Computed values

At the HSE level, the (100) facet of CaBiCuS3 (P2_1/m) (Cu-terminated, with S beneath, from the bulk band edges) shows an E_vac − E_VBM of 5.12 eV.
According to r²SCAN, the (01-12) facet of LiSr3SbO6 (R-3c) (terminated by half a plane of LiSr, with O beneath, from the bulk band edges) has an E_vac − E_VBM of 3.65 eV.
According to HSE, the (110) facet of TiSi2O6 (C2/c) (O-terminated, with TiO beneath, from the bulk band edges) has an E_vac − E_VBM of 8.70 eV.
According to r²SCAN, the (101) facet of La2PtO2 (I4/mmm) (La-terminated, with O beneath, from the bulk band edges) has an E_vac − E_VBM of 2.73 eV.
According to HSE, the (11-20) facet of tricalcium tungstate (R-3) (terminated by half a plane of O, with 2 Ca, 2 O and Ca beneath, from the bulk band edges) has an E_vac − E_VBM of 5.84 eV.
At the r²SCAN level, the (10-1) facet of lithium triniobate (P2_1/c) (terminated by 4 O, with Nb beneath, from the bulk band edges) shows an E_vac − E_VBM of 8.33 eV.
According to r²SCAN+U, the (010) facet of ErMn2O5 (Pbam) (Er-terminated, with 2 O beneath, from the bulk band edges) (remark: 4f levels left out) has an E_vac − E_VBM of 4.65 eV.
At the r²SCAN level, the (10-10) facet of SrCu2GeS4 (P3_221) (terminated by half a plane of S, with Ge beneath, from the bulk band edges) shows an E_vac − E_VBM of 4.93 eV.
According to r²SCAN, the (100) surface of Pb3O4 (P42/mbc) (ending in Pb (out of PbO2) over 2 O (out of PbO2) and Pb, from the bulk band edges) has an E_vac − E_VBM of 4.92 eV.
At the HSE level, the (100) surface of NH4BePO4 (Pna21) (ending in half a plane of H over half a plane of N2H4O2, half a plane of H and Be, from the bulk band edges) shows an E_vac − E_VBM of 6.80 eV.
At the HSE level, the (01-12) surface of MgTiF6 (R-3) (ending in F over 2 F, from the bulk band edges) shows an E_vac − E_VBM of 11.76 eV.
According to HSE, the (10-17) facet of ordered Ba0.8Ca0.2S (R-3m) (terminated by half a plane of S, with Ba, S, Ba, S and Ca beneath, from the bulk band edges) has an E_vac − E_VBM of 5.09 eV.